Ca2Rh5InAs2 (space group P4/mbm) by DFT-r2SCAN -> mean Bader charge (Ca) 1.37 e, mean Bader charge (Rh) -0.56 e, mean Bader charge (In) 0.41 e, mean Bader charge (As) -0.18 e
Ge₅La₈Se (space group #82) by DFT-r2SCAN -> mean Bader charge (La) 1.36 e, mean Bader charge (Ge) -1.88 e, mean Bader charge (Se) -1.46 e